[r2SCAN] B6NiTa8 in Amm2, pair in the close arrangement: a-axis lattice constant = 9.783 Å, cell parameter along the b axis = 8.613 Å, lattice constant c = 8.739 Å, minimum Ni–Ni separation = 2.705 Å
[r2SCAN] Co4FeHf in F-43m, Ni_Co defect, substitution level 1/16: a-axis lattice constant = 6.707 Å, mean dopant–neighbour distance over the 6 closest atoms = 2.395 Å, per-atom volume change ΔV/V_0 = -0.019 %